Relaxed structures from a DFT study of SiH2(NHtBu)2 adsorbed on GaN(0001), with NH2 on three in four of the top Ga atoms and NH3 on the rest

They can include metastable forms and reference structures, such as a clean host or a free molecule. Learned potentials proposed many of the starting structures, and made any amorphous part.

A slab (C8Ga48H58N62Si), relaxed in r2SCAN+rVV10 with the first 57 atoms held:
177
Lattice="11.0056 0 0 -5.5028 9.5311 0 0 0 36" pbc="T T F"
H 1.828 0.011 5
H -0.904 1.588 5
H 1.828 3.165 5
H 7.331 3.188 5
H 4.598 4.766 5
H 7.33 6.342 5
H 1.827 6.365 5
H -0.904 7.942 5
H 1.828 9.52 5
N 7.339 0.003 6.02
N 4.586 1.588 5.954
N 10.085 1.588 6.02
N 1.836 3.18 6.02
N 7.339 3.174 6.02
N -0.917 4.766 5.954
N 4.582 4.766 6.02
N -3.667 6.357 6.02
N 1.836 6.351 6.02
N -0.921 7.942 6.02
N 4.586 7.943 5.954
N -3.667 9.528 6.02
Ga 3.708 0.068 6.603
Ga 0.917 1.588 6.64
Ga 6.341 1.589 6.604
Ga 3.708 3.109 6.603
Ga -1.795 3.245 6.604
Ga 0.839 4.766 6.603
Ga 6.42 4.766 6.64
Ga -1.795 6.286 6.603
Ga 3.708 6.422 6.603
Ga 0.917 7.943 6.64
Ga 6.342 7.943 6.603
Ga 3.708 9.463 6.604
N 3.668 0 8.56
N 9.171 0 8.56
N 0.917 1.589 8.56
N 6.42 1.589 8.56
N -1.834 3.177 8.56
N 3.668 3.177 8.56
N 0.917 4.766 8.56
N 6.42 4.766 8.56
N -1.834 6.354 8.56
N 3.668 6.354 8.56
N -4.586 7.943 8.56
N 0.917 7.943 8.56
Ga 1.834 0 9.198
Ga 7.337 0 9.198
Ga -0.917 1.589 9.198
Ga 4.586 1.589 9.198
Ga 1.834 3.177 9.198
Ga 7.337 3.177 9.198
Ga -0.917 4.766 9.198
Ga 4.586 4.766 9.198
Ga -3.668 6.354 9.198
Ga 1.834 6.354 9.198
Ga -0.917 7.943 9.198
Ga 4.586 7.943 9.198
N 1.835 0.003 11.144
N -0.914 1.586 11.137
N 4.586 1.587 11.146
N 1.831 3.173 11.135
N 7.336 3.183 11.138
N -0.92 4.767 11.146
N 4.592 4.765 11.137
N 1.832 6.361 11.136
N 7.333 6.354 11.144
N -0.915 7.94 11.144
N 4.587 7.944 11.146
N 1.829 9.529 11.138
Ga 9.164 0.004 11.782
Ga 0.916 1.589 11.799
Ga 6.427 1.593 11.783
Ga 3.665 3.182 11.777
Ga 9.17 3.17 11.782
Ga 0.922 4.768 11.775
Ga 6.421 4.766 11.806
Ga 3.666 6.348 11.778
Ga -1.84 6.357 11.791
Ga -4.582 7.945 11.791
Ga 0.916 7.944 11.804
Ga -1.832 9.526 11.789
N 9.156 0.003 13.725
N 0.916 1.589 13.736
N 6.431 1.599 13.725
N 3.662 3.185 13.715
N 9.174 3.162 13.724
N 0.926 4.77 13.712
N 6.422 4.768 13.746
N 3.664 6.343 13.716
N -1.846 6.352 13.744
N 0.915 7.945 13.744
N -4.585 7.953 13.744
N -1.825 9.525 13.742
Ga 4.59 1.601 14.288
Ga -0.909 4.756 14.284
Ga 4.571 7.938 14.288
Ga 1.843 0.016 14.394
Ga 7.322 0.002 14.401
Ga 10.095 1.573 14.391
Ga 1.83 3.183 14.386
Ga 7.345 3.188 14.4
Ga 4.585 4.761 14.397
Ga 1.836 6.356 14.393
Ga 7.321 6.358 14.41
Ga -0.911 7.929 14.406
N 7.189 0.082 16.317
N 1.975 0.175 16.29
N 10.096 1.449 16.314
N 4.64 1.695 16.28
N 1.716 3.193 16.296
N 7.48 3.262 16.316
N -0.855 4.678 16.275
N 4.618 4.66 16.31
N 1.9 6.436 16.306
N 7.121 6.394 16.31
N -0.857 7.733 16.308
N 4.452 7.928 16.279
H 4.685 2.701 16.54
H -0.01 4.135 16.542
H 3.555 7.465 16.534
H 5.479 1.183 16.597
H 1.833 2.213 16.564
H -1.719 4.21 16.592
H 5.408 5.245 16.593
H -0.783 5.63 16.643
H 1 6.833 16.59
H 4.472 8.905 16.605
H 8.059 0.448 16.696
H 3.783 1.283 16.659
H -0.084 1.938 16.656
H 9.329 2.029 16.652
H 7.342 2.328 16.697
H 2.526 3.643 16.712
H 6.689 3.782 16.688
H 3.817 5.141 16.709
H 1.879 5.503 16.707
H -3.695 7.293 16.735
H 5.232 7.396 16.671
H -1.757 7.483 16.701
H 1.648 8.67 16.694
H -2.871 9.047 16.691
H 1.106 0.082 16.804
H 7.62 5.687 16.838
H -0.494 8.519 16.835
H 10.289 0.811 18.493
H 2.135 1.601 18.634
H 9.237 3.038 18.652
H -4.592 8.43 18.729
H -1.935 9.029 18.821
H 7.797 1.018 19.045
H 3.52 2.567 19.16
H 4.951 0.49 19.322
N 10.447 0.751 19.494
C 2.655 1.996 19.509
C -1.44 3.022 19.694
H -0.422 3.413 19.742
C -1.43 9.476 19.681
H 1.973 2.673 20.026
Si -4.947 9.102 20.017
C 8.087 1.047 20.099
C 9.512 1.596 20.249
H -2.101 3.685 20.258
H -1.087 8.665 20.328
C 3.105 0.869 20.434
H 8.026 0.031 20.493
H 7.365 1.672 20.632
N 1.927 0.12 20.897
H 5.489 8.091 20.951
H 4.694 2.025 21.354
C 3.809 1.459 21.654
C 9.905 1.608 21.724
H -3.368 9.098 21.718
H -0.091 2.001 21.854
H 9.874 0.602 22.148
H 3.136 2.125 22.197
H 4.134 0.667 22.335
H 9.21 2.231 22.289

A slab (C8Ga48H58N62Si), relaxed in r2SCAN+rVV10 with the first 57 atoms held:
177
Lattice="11.0056 0 0 -5.5028 9.5311 0 0 0 36" pbc="T T F"
H 1.828 0.011 5
H -0.904 1.588 5
H 1.828 3.165 5
H 7.331 3.188 5
H 4.598 4.766 5
H 7.33 6.342 5
H 1.827 6.365 5
H -0.904 7.942 5
H 1.828 9.52 5
N 7.339 0.003 6.02
N 4.586 1.588 5.954
N 10.085 1.588 6.02
N 1.836 3.18 6.02
N 7.339 3.174 6.02
N -0.917 4.766 5.954
N 4.582 4.766 6.02
N -3.667 6.357 6.02
N 1.836 6.351 6.02
N -0.921 7.942 6.02
N 4.586 7.943 5.954
N -3.667 9.528 6.02
Ga 3.708 0.068 6.603
Ga 0.917 1.588 6.64
Ga 6.341 1.589 6.604
Ga 3.708 3.109 6.603
Ga -1.795 3.245 6.604
Ga 0.839 4.766 6.603
Ga 6.42 4.766 6.64
Ga -1.795 6.286 6.603
Ga 3.708 6.422 6.603
Ga 0.917 7.943 6.64
Ga 6.342 7.943 6.603
Ga 3.708 9.463 6.604
N 3.668 0 8.56
N 9.171 0 8.56
N 0.917 1.589 8.56
N 6.42 1.589 8.56
N -1.834 3.177 8.56
N 3.668 3.177 8.56
N 0.917 4.766 8.56
N 6.42 4.766 8.56
N -1.834 6.354 8.56
N 3.668 6.354 8.56
N -4.586 7.943 8.56
N 0.917 7.943 8.56
Ga 1.834 0 9.198
Ga 7.337 0 9.198
Ga -0.917 1.589 9.198
Ga 4.586 1.589 9.198
Ga 1.834 3.177 9.198
Ga 7.337 3.177 9.198
Ga -0.917 4.766 9.198
Ga 4.586 4.766 9.198
Ga -3.668 6.354 9.198
Ga 1.834 6.354 9.198
Ga -0.917 7.943 9.198
Ga 4.586 7.943 9.198
N 1.836 0.004 11.144
N -0.913 1.586 11.138
N 4.586 1.587 11.146
N 1.83 3.172 11.135
N 7.337 3.183 11.138
N -0.92 4.767 11.146
N 4.592 4.765 11.136
N 1.831 6.36 11.137
N 7.334 6.353 11.144
N -0.916 7.939 11.144
N 4.587 7.945 11.146
N 1.829 9.528 11.138
Ga 9.164 0.005 11.782
Ga 0.916 1.588 11.803
Ga 6.427 1.592 11.782
Ga 3.664 3.182 11.777
Ga 9.171 3.169 11.783
Ga 0.922 4.766 11.775
Ga 6.42 4.765 11.803
Ga 3.667 6.349 11.775
Ga -1.84 6.356 11.793
Ga -4.582 7.946 11.789
Ga 0.915 7.945 11.803
Ga -1.833 9.526 11.79
N 9.156 0.006 13.725
N 0.917 1.587 13.742
N 6.432 1.598 13.724
N 3.662 3.185 13.714
N 9.174 3.162 13.724
N 0.925 4.765 13.712
N 6.42 4.765 13.742
N 3.666 6.346 13.713
N -1.846 6.351 13.749
N 0.913 7.945 13.742
N -4.585 7.953 13.741
N -1.823 9.524 13.743
Ga 4.592 1.602 14.284
Ga -0.91 4.754 14.288
Ga 4.572 7.943 14.283
Ga 1.847 0.012 14.399
Ga 7.323 0.002 14.401
Ga 10.094 1.577 14.401
Ga 1.831 3.179 14.393
Ga 7.344 3.187 14.401
Ga 4.584 4.762 14.394
Ga 1.837 6.355 14.38
Ga 7.316 6.354 14.404
Ga -0.912 7.927 14.41
N 7.183 0.067 16.317
N 1.957 0.176 16.297
N 10.106 1.424 16.318
N 4.636 1.701 16.275
N 1.737 3.205 16.308
N 7.479 3.267 16.312
N -0.858 4.66 16.277
N 4.606 4.672 16.308
N 1.885 6.423 16.292
N 7.112 6.405 16.305
N -0.835 7.772 16.322
N 4.47 7.937 16.278
H 4.673 2.706 16.539
H -0.007 4.123 16.54
H 3.581 7.472 16.54
H 5.474 1.194 16.599
H 3.777 1.281 16.64
H 1.837 2.228 16.593
H -1.717 4.181 16.594
H 5.403 5.245 16.595
H 0.978 6.819 16.556
H 5.264 7.399 16.639
H 4.495 8.92 16.595
H 8.042 0.441 16.713
H -0.079 1.902 16.683
H 9.336 1.966 16.703
H 7.358 2.337 16.706
H 2.567 3.644 16.697
H 6.691 3.784 16.691
H 3.81 5.171 16.695
H 1.851 5.481 16.673
H -0.798 5.599 16.674
H -3.616 7.299 16.692
H -1.73 7.558 16.748
H 1.651 8.649 16.677
H 1.059 0.16 16.768
H 7.623 5.692 16.816
H -0.481 8.607 16.778
H -2.947 9.038 16.766
H 2.988 0.662 18.675
H -2.374 5.293 18.73
H 2.18 7.125 18.71
H -0.136 7.315 18.684
H 1.177 4.791 18.817
H -3.927 7.288 18.932
H -4.91 9.5 18.884
N -3.076 7.61 19.375
N -0.356 6.914 19.59
C 3.189 0.394 19.714
Si -1.966 6.337 19.719
H 4.216 0.035 19.796
C 2.043 7.223 19.79
C 1.081 4.915 19.898
C -4.727 9.308 19.944
H 1.886 8.278 20.031
H 0.239 4.302 20.234
C -3.292 8.84 20.174
H 3.084 1.295 20.325
C 0.852 6.388 20.259
H 2.959 6.888 20.281
H 5.565 8.555 20.29
H 1.99 4.527 20.367
H 0.582 0.704 20.486
H -2.079 5.712 21.064
C -3.078 8.568 21.665
C 0.707 6.535 21.774
H -2.053 8.241 21.857
H 0.561 7.584 22.039
H -3.757 7.79 22.019
H -0.139 5.962 22.153
H -3.252 9.474 22.248
H 1.609 6.173 22.274

A slab (C8Ga48H58N62Si), relaxed in r2SCAN+rVV10 with the first 57 atoms held:
177
Lattice="11.0056 0 0 -5.5028 9.5311 0 0 0 36" pbc="T T F"
H 1.828 0.011 5
H -0.904 1.588 5
H 1.828 3.165 5
H 7.331 3.188 5
H 4.598 4.766 5
H 7.33 6.342 5
H 1.827 6.365 5
H -0.904 7.942 5
H 1.828 9.52 5
N 7.339 0.003 6.02
N 4.586 1.588 5.954
N 10.085 1.588 6.02
N 1.836 3.18 6.02
N 7.339 3.174 6.02
N -0.917 4.766 5.954
N 4.582 4.766 6.02
N -3.667 6.357 6.02
N 1.836 6.351 6.02
N -0.921 7.942 6.02
N 4.586 7.943 5.954
N -3.667 9.528 6.02
Ga 3.708 0.068 6.603
Ga 0.917 1.588 6.64
Ga 6.341 1.589 6.604
Ga 3.708 3.109 6.603
Ga -1.795 3.245 6.604
Ga 0.839 4.766 6.603
Ga 6.42 4.766 6.64
Ga -1.795 6.286 6.603
Ga 3.708 6.422 6.603
Ga 0.917 7.943 6.64
Ga 6.342 7.943 6.603
Ga 3.708 9.463 6.604
N 3.668 0 8.56
N 9.171 0 8.56
N 0.917 1.589 8.56
N 6.42 1.589 8.56
N -1.834 3.177 8.56
N 3.668 3.177 8.56
N 0.917 4.766 8.56
N 6.42 4.766 8.56
N -1.834 6.354 8.56
N 3.668 6.354 8.56
N -4.586 7.943 8.56
N 0.917 7.943 8.56
Ga 1.834 0 9.198
Ga 7.337 0 9.198
Ga -0.917 1.589 9.198
Ga 4.586 1.589 9.198
Ga 1.834 3.177 9.198
Ga 7.337 3.177 9.198
Ga -0.917 4.766 9.198
Ga 4.586 4.766 9.198
Ga -3.668 6.354 9.198
Ga 1.834 6.354 9.198
Ga -0.917 7.943 9.198
Ga 4.586 7.943 9.198
N 1.836 0.003 11.144
N -0.911 1.586 11.138
N 4.586 1.587 11.147
N 1.83 3.171 11.137
N 7.337 3.182 11.138
N -0.919 4.765 11.146
N 4.593 4.763 11.136
N 1.833 6.359 11.135
N 7.333 6.353 11.144
N -0.915 7.94 11.144
N 4.588 7.944 11.146
N 1.83 9.529 11.137
Ga 9.165 0.004 11.782
Ga 0.917 1.587 11.806
Ga 6.427 1.593 11.783
Ga 3.664 3.182 11.778
Ga 9.172 3.168 11.783
Ga 0.923 4.766 11.777
Ga 6.422 4.765 11.804
Ga 3.668 6.348 11.775
Ga -1.84 6.355 11.789
Ga -4.58 7.946 11.791
Ga 0.918 7.943 11.799
Ga -1.834 9.527 11.791
N 9.157 0.004 13.724
N 0.918 1.585 13.746
N 6.43 1.599 13.726
N 3.661 3.185 13.717
N 9.175 3.161 13.725
N 0.927 4.766 13.714
N 6.423 4.766 13.744
N -1.845 6.348 13.741
N 3.668 6.344 13.712
N 0.918 7.942 13.736
N -4.582 7.953 13.744
N -1.826 9.525 13.745
Ga 4.589 1.602 14.289
Ga -0.908 4.754 14.287
Ga 4.573 7.94 14.284
Ga 1.845 0.011 14.41
Ga 7.321 0.001 14.391
Ga 10.094 1.575 14.401
Ga 1.831 3.179 14.397
Ga 7.346 3.188 14.402
Ga 4.586 4.762 14.394
Ga 1.841 6.353 14.386
Ga 7.321 6.355 14.405
Ga -0.908 7.926 14.394
N 7.212 0.059 16.316
N 1.976 0.165 16.31
N 10.09 1.421 16.317
N 4.64 1.709 16.281
N 1.726 3.2 16.31
N 7.481 3.262 16.318
N -0.853 4.663 16.278
N 4.624 4.666 16.306
N 1.907 6.446 16.296
N 7.124 6.406 16.307
N -0.836 7.73 16.29
N 4.479 7.931 16.275
H 4.687 2.717 16.536
H -0.004 4.121 16.538
H 3.587 7.47 16.542
H 5.475 1.203 16.606
H 1.837 2.223 16.593
H -1.716 4.192 16.595
H 5.416 5.247 16.59
H 0.999 6.835 16.564
H 5.269 7.393 16.643
H 4.506 8.913 16.592
H 8.096 0.435 16.655
H 3.789 1.299 16.671
H -0.07 1.847 16.688
H 9.35 2.006 16.698
H 7.364 2.326 16.697
H 2.543 3.653 16.71
H 6.683 3.767 16.695
H 3.825 5.15 16.707
H 1.891 5.518 16.71
H -0.781 5.611 16.657
H -3.647 7.309 16.7
H -1.736 7.495 16.692
H 1.722 8.63 16.655
H -2.843 9.083 16.736
H 1.114 0.087 16.838
H 7.623 5.697 16.834
H -0.478 8.527 16.804
H 6.559 0.164 18.508
H 0.315 6.821 18.636
H -1.413 9.248 18.734
H 3.511 9.503 18.662
H -2.227 6.653 18.796
H 7.97 2.217 19.088
H 0.441 5.135 19.153
H -2.078 4.953 19.286
N 6.429 0.04 19.507
C 0.383 6.168 19.508
C -2.106 5.985 19.652
H 3.172 8.132 19.733
C 3.335 9.211 19.7
H 1.306 6.411 20.036
Si -0.657 9.204 20.024
C 7.855 1.935 20.139
C 7.626 0.424 20.267
H -2.985 6.096 20.291
H 4.239 9.449 20.267
C -0.827 6.345 20.421
H 7.003 2.486 20.543
H 8.756 2.246 20.674
N -0.88 7.737 20.893
H 4.258 0.669 20.963
H -0.643 4.384 21.329
C -0.688 5.43 21.636
C 7.443 0.055 21.736
H -1.469 7.831 21.71
H 1.788 8.512 21.852
H 6.58 0.569 22.167
H 0.219 5.671 22.192
H 8.326 0.349 22.306
H -1.545 5.546 22.307

A slab (C8Ga48H58N62Si), relaxed in r2SCAN+rVV10 with the first 57 atoms held:
177
Lattice="11.0056 0 0 -5.5028 9.5311 0 0 0 36" pbc="T T F"
H 1.828 0.011 5
H -0.904 1.588 5
H 1.828 3.165 5
H 7.331 3.188 5
H 4.598 4.766 5
H 7.33 6.342 5
H 1.827 6.365 5
H -0.904 7.942 5
H 1.828 9.52 5
N 7.339 0.003 6.02
N 4.586 1.588 5.954
N 10.085 1.588 6.02
N 1.836 3.18 6.02
N 7.339 3.174 6.02
N -0.917 4.766 5.954
N 4.582 4.766 6.02
N -3.667 6.357 6.02
N 1.836 6.351 6.02
N -0.921 7.942 6.02
N 4.586 7.943 5.954
N -3.667 9.528 6.02
Ga 3.708 0.068 6.603
Ga 0.917 1.588 6.64
Ga 6.341 1.589 6.604
Ga 3.708 3.109 6.603
Ga -1.795 3.245 6.604
Ga 0.839 4.766 6.603
Ga 6.42 4.766 6.64
Ga -1.795 6.286 6.603
Ga 3.708 6.422 6.603
Ga 0.917 7.943 6.64
Ga 6.342 7.943 6.603
Ga 3.708 9.463 6.604
N 3.668 0 8.56
N 9.171 0 8.56
N 0.917 1.589 8.56
N 6.42 1.589 8.56
N -1.834 3.177 8.56
N 3.668 3.177 8.56
N 0.917 4.766 8.56
N 6.42 4.766 8.56
N -1.834 6.354 8.56
N 3.668 6.354 8.56
N -4.586 7.943 8.56
N 0.917 7.943 8.56
Ga 1.834 0 9.198
Ga 7.337 0 9.198
Ga -0.917 1.589 9.198
Ga 4.586 1.589 9.198
Ga 1.834 3.177 9.198
Ga 7.337 3.177 9.198
Ga -0.917 4.766 9.198
Ga 4.586 4.766 9.198
Ga -3.668 6.354 9.198
Ga 1.834 6.354 9.198
Ga -0.917 7.943 9.198
Ga 4.586 7.943 9.198
N 1.835 0.004 11.145
N -0.912 1.587 11.138
N 4.587 1.587 11.146
N 1.83 3.172 11.136
N 7.337 3.184 11.138
N -0.92 4.767 11.146
N 4.593 4.766 11.136
N 1.831 6.361 11.136
N 7.334 6.355 11.145
N -0.916 7.94 11.143
N 4.587 7.946 11.146
N 1.83 9.529 11.137
Ga 9.165 0.006 11.784
Ga 0.916 1.589 11.804
Ga 6.429 1.593 11.781
Ga 3.665 3.183 11.776
Ga 9.171 3.169 11.783
Ga 0.922 4.767 11.775
Ga 6.422 4.767 11.805
Ga -1.84 6.357 11.792
Ga 3.668 6.35 11.775
Ga -4.582 7.947 11.792
Ga 0.916 7.946 11.802
Ga -1.833 9.526 11.79
N 9.157 0.007 13.726
N 0.917 1.59 13.745
N 6.434 1.6 13.722
N 3.663 3.188 13.713
N 9.174 3.162 13.725
N 0.925 4.767 13.713
N 6.422 4.769 13.745
N 3.666 6.348 13.711
N -1.845 6.351 13.746
N 0.914 7.948 13.74
N -4.584 7.955 13.746
N -1.826 9.524 13.742
Ga 4.593 1.602 14.277
Ga -0.91 4.755 14.285
Ga 4.571 7.943 14.288
Ga 1.843 0.016 14.403
Ga 7.323 0.004 14.401
Ga -0.911 1.579 14.404
Ga 1.833 3.181 14.392
Ga 7.345 3.189 14.402
Ga 4.585 4.766 14.393
Ga 1.837 6.359 14.38
Ga 7.32 6.358 14.409
Ga -0.911 7.929 14.406
N 7.183 0.07 16.318
N 1.995 0.169 16.301
N 10.102 1.417 16.316
N 4.654 1.692 16.26
N 1.782 3.232 16.312
N 7.479 3.274 16.317
N -0.862 4.665 16.279
N 4.615 4.673 16.305
N 1.899 6.418 16.291
N 7.121 6.405 16.311
N -0.847 7.729 16.308
N 4.465 7.938 16.28
H 4.708 2.693 16.528
H -0.016 4.132 16.549
H 3.574 7.475 16.54
H 5.489 1.172 16.579
H 3.793 1.287 16.637
H 1.84 2.255 16.611
H 2.664 3.62 16.641
H -1.726 4.19 16.592
H 5.415 5.243 16.592
H 0.999 6.815 16.573
H 4.489 8.922 16.596
H 8.048 0.44 16.706
H -0.057 1.818 16.708
H 9.364 1.988 16.719
H 7.377 2.34 16.706
H 6.673 3.769 16.689
H 3.824 5.172 16.703
H 1.862 5.468 16.651
H -0.796 5.616 16.651
H -3.654 7.306 16.713
H 5.251 7.401 16.654
H -1.741 7.48 16.715
H 1.649 8.652 16.683
H -2.832 9.054 16.691
H 1.142 0.094 16.844
H 7.616 5.691 16.834
H -0.479 8.516 16.831
H 1.453 4.065 18.55
H 3.365 0.417 18.692
H 2.847 6.212 18.714
H 4.083 2.939 18.813
H 0.331 6.31 18.783
H 1.18 1.619 18.937
H 5.722 2.341 19.117
H -0.465 9.468 19.057
C 4.076 0.216 19.498
C 4.777 2.62 19.593
N 1.523 3.997 19.56
C 2.859 6.047 19.794
C 0.364 6.132 19.862
H 3.751 5.473 20.049
H -1.802 8.895 20.071
Si 1.503 2.401 20.166
H 4.954 3.477 20.244
C 1.596 5.299 20.234
H -0.551 5.611 20.154
H 2.922 7.024 20.281
C 4.217 1.45 20.401
H 0.386 7.107 20.356
N 2.918 1.836 20.974
H 6.154 0.846 21.164
H 0.461 2.168 21.202
C 5.171 1.126 21.548
C 1.629 5.086 21.745
H 2.722 1.334 21.83
H 2.49 4.478 22.031
H 4.791 0.288 22.14
H 0.722 4.586 22.091
H 5.287 1.99 22.204
H 1.701 6.048 22.254

The free adsorbate (C8H22N2Si), relaxed in r2SCAN+rVV10:
33
C8H22N2Si
Si -0.26 -1.551 -0.472
H -0.867 -2.624 0.365
H 0.089 -2.092 -1.816
C -3.668 -0.149 -0.107
C -2.272 0.481 -0.042
C -1.781 0.486 1.403
C -2.332 1.917 -0.566
N -1.336 -0.282 -0.877
H -4.385 0.413 0.496
H -4.031 -0.167 -1.137
H -3.636 -1.177 0.26
H -0.786 0.925 1.476
H -2.469 1.061 2.025
H -1.733 -0.528 1.807
H -3.034 2.518 0.016
H -2.66 1.932 -1.608
H -1.346 2.381 -0.513
H -1.569 -0.218 -1.858
C 3.356 -1.273 -0.493
C 2.293 -0.334 0.091
C 1.917 0.719 -0.949
C 2.846 0.356 1.338
N 1.096 -1.094 0.474
H 3.633 -2.036 0.239
H 2.969 -1.779 -1.379
H 4.259 -0.726 -0.773
H 1.524 0.257 -1.857
H 1.155 1.394 -0.559
H 2.799 1.3 -1.223
H 3.1 -0.382 2.104
H 2.105 1.039 1.755
H 3.75 0.921 1.104
H 1.269 -1.685 1.276
